r²SCAN run on monoclinic Hg2Cs2Br2I3Cl [Pm] finished: shortest bond length from I to its first coordination sphere = 2.743 Å, longest I bond length in the first coordination shell = 2.789 Å